According to r2SCAN, CaIr2Si2 (space group I4/mmm) has a density of 9.58 g/cm³, an energy above competing phases of -115 meV/atom, a cohesive energy of 6.16 eV/atom and a states at Fermi level of 0.25 per eV per atom. According to QSGW, NaCaAlH₆ (space group F-43m, no. 216) has a calculated band gap of 5.47 eV.